Task: estimate the HSE03 result for an atomically thin sheet of 2H-VSe2 (3-layer-thick film).
Answer: net moment 0.33 μB/atom

Task: estimate the HSE12s result for tetragonal Hf5VNb2Co4 (space group I4/mmm).
Answer: net moment 0.50 μB/atom

Task: estimate the HSE03 result for an atomically thin sheet of monoclinic VTe2 (space group C2/m) (2-layer-thick film).
Answer: net moment 0.50 μB/atom

Q: What does PBEsol give for a thin (111)-oriented layer of MoO2 (slab thickness of about 8 Å)?
A: The net moment is 0.66 μB/atom.

Task: estimate the r2SCAN result for tetragonal Mn2AgAl3 (space group P4/mmm).
Answer: net moment 0.88 μB/atom

Q: What does HSE06 give for the (001) surface of orthorhombic YFeO3 (space group Pnma) (10.3 Å film) (remark: doubtful: the run may have ended in a false, metastable or unconverged electronic or spin state)?
A: The net moment is 0.60 μB/atom.

Task: estimate the r²SCAN+SOC result for orthorhombic Gd2B3C2 (space group Cmmm).
Answer: net moment 2.04 μB/atom

Task: estimate the r2SCAN result for trigonal Sr3Fe2SnO9 (space group P-3m1).
Answer: net moment 0.53 μB/atom